Compound	Space group	Method	Direct absorption edge (α = 1 μm⁻¹) [eV]	Calculated offset of the absorption onset above the band gap [eV]	Direct absorption edge (α = 10 μm⁻¹) [eV]	α<sub>dir</sub>(589 nm) [per μm]	Photovoltaic efficiency limit of a 0.5 μm film from direct optical transitions [%]
strontium orthogermanate (Sr<sub>2</sub>GeO<sub>4</sub>)	Pna2<sub>1</sub>, #33	r2SCAN shifted to the HSE06 gap	5.64	0.17	6.47	0.00	0.0
C<sub>24</sub>H<sub>26</sub>Cl<sub>2</sub>CoN<sub>4</sub>O<sub>16</sub>	P-1, #2	r2SCAN+rVV10 shifted to the HSE06 gap	2.85	0.03	3.74	0.00	5.8
Co<sub>2</sub>RbSbCl<sub>8</sub>	R-3, #148	r2SCAN+U+rVV10 shifted to the HSE06 gap	3.81	0.03	3.82	0.00	0.2
CaFrI<sub>3</sub>	P6<sub>3</sub>/mmc, #194	r2SCAN+rVV10 shifted to the HSE06 gap	4.70	0.36	4.92	0.00	0.0
Lu2O2Se	P-3m1	r2SCAN shifted to the HSE06 gap	4.12	1.09	4.99	0.00	0.2
barium orthoborate (Ba<sub>3</sub>(BO<sub>3</sub>)<sub>2</sub>)	R-3c, #167	r2SCAN shifted to the HSE06 gap	6.24	0.22	6.81	0.00	0.0
K<sub>3</sub>Rb<sub>2</sub>IO<sub>6</sub>	C2/m, #12	r2SCAN shifted to the HSE06 gap	4.43	0.88	5.16	0.00	0.0
CdMgGe<sub>2</sub>O<sub>6</sub>	C2/c, #15	r2SCAN shifted to the HSE06 gap	4.05	0.31	5.33	0.00	0.0
FeZr3F15	R-3c	r2SCAN+U shifted to the HSE06 gap	5.86	0.35	5.99	0.00	0.0
Sr2CuSi2O7	P-421m	r2SCAN shifted to the HSE06 gap	3.96	0.02	3.96	0.00	0.0
SnSc<sub>2</sub>MnO<sub>6</sub>	R3, #146	r2SCAN+U shifted to the HSE06 gap	4.30	0.68	4.65	0.00	0.1
Ga<sub>4</sub>SrS<sub>7</sub>	Pmn2<sub>1</sub>, #31	r2SCAN shifted to the HSE06 gap	3.98	0.21	4.35	0.00	0.1